formula & case & method & remark & most stable defect charge state at the valence-band edge of 4H-SiC [e] & stable charge state for E$_{F}$ at the 4H-SiC conduction band minimum [e] \\
\hline
V_Si near the interface of SiO$_{2}$ on the polar faces of 4H-SiC & 4H-SiC(000$\bar{1}$)/SiO$_{2}$, C face, interface 2, 3.8 Å inside the SiC, site coordination 4 C & HSE06 & one site in one model; shallow levels aren't counted; the defect moves or rebonds away from this site & 2 & -3 \\
interstitial hydrogen close to the interface of Al$_{2}$O$_{3}$ with the (0001) face of 4H-SiC & 1.2 Å into the amorphous Al2O3 from interface 1, the Si face, (0001), of 4H-SiC against Al2O3, bonded to 1 O at charge +1, bonded to 2 Al at charge -1 & r2SCAN & one site in one model; shallow levels aren't counted; includes a wider rearrangement of the stack; its depth differs with its charge & 1 & -1 \\